Calculated properties

[Stillinger-Weber (force field)] monoclinic CdHg4Se2STe2 (Cm): Hill shear modulus = 18.33 GPa, Young's modulus (Voigt–Reuss–Hill average) = 48.97 GPa, maximum phonon frequency at Γ (simulation cell) = 326.9 cm^-1, energy relative to the composition-weighted average of CdHg4Se3Te2 and CdHg4S3Te2 in their Cm forms = 1.258 meV atom⁻¹, Poisson's ratio from the Hill-averaged bulk and shear moduli = 0.336, longitudinal sound speed in the polycrystalline material = 3.116 km/s
[WC] cubic GaNbO4 (F-43m): Hill shear modulus = 15.35 GPa, Young's modulus (Voigt–Reuss–Hill average) = 43.48 GPa, C11 = 99.67 GPa, C12 = 80.91 GPa, C44 = 21.34 GPa
[PET-OMat-S (machine-learned potential)] tetragonal TiRh2Al3 (P4/mmm): Hill shear modulus = 83.99 GPa, Young's modulus (Voigt–Reuss–Hill average) = 211.6 GPa, C11 = 261.7 GPa, C12 = 81.62 GPa, C13 = 108.5 GPa, C33 = 203.6 GPa
[EAM (force field)] tetragonal ZrPt2Ni (P4/mmm) (remark: doubtful: it relaxed to a cell whose proportions differ from the given one's by over 8%): Hill shear modulus = 44.52 GPa, Young's modulus (Voigt–Reuss–Hill average) = 122.9 GPa, C11 = 226.1 GPa, C12 = 174.0 GPa, C13 = 146.5 GPa, C33 = 179.7 GPa
[PET-MAD-S 1.6 (machine-learned potential)] orthorhombic K2O (Pnma): Hill shear modulus = 14.50 GPa, Young's modulus (Voigt–Reuss–Hill average) = 37.16 GPa, Poisson's ratio from the Hill-averaged bulk and shear moduli = 0.281, longitudinal sound speed in the polycrystalline material = 4.272 km/s, transverse acoustic velocity v_T in polycrystalline form = 2.357 km/s, θ_D^el = 288.2 K
[PET-OMAD-S (machine-learned potential)] orthorhombic CaIn2Te4 (Cccm): Hill shear modulus = 12.98 GPa, Young's modulus (Voigt–Reuss–Hill average) = 33.48 GPa, Poisson's ratio from the Hill-averaged bulk and shear moduli = 0.290, longitudinal sound speed in the polycrystalline material = 2.790 km/s, transverse acoustic velocity v_T in polycrystalline form = 1.518 km/s, θ_D^el = 157.4 K
[PET-OMat-S+D3(BJ) (machine-learned potential)] monoclinic YAgS2 (C2): Hill shear modulus = 26.45 GPa, Young's modulus (Voigt–Reuss–Hill average) = 70.72 GPa, Poisson's ratio from the Hill-averaged bulk and shear moduli = 0.337, longitudinal sound speed in the polycrystalline material = 4.611 km/s, transverse acoustic velocity v_T in polycrystalline form = 2.286 km/s, θ_D^el = 275.1 K
[SevenNet-0 (machine-learned potential)] rhombohedral NaSc2BiO6 (R3): Hill shear modulus = 47.60 GPa, Young's modulus (Voigt–Reuss–Hill average) = 124.8 GPa, C11 = 188.0 GPa, C12 = 94.41 GPa, C13 = 69.87 GPa, C33 = 157.8 GPa